Computed values

* 2H-SiC (P63mc): MEAM (force field) E − E(R3m) 4.41 meV per atom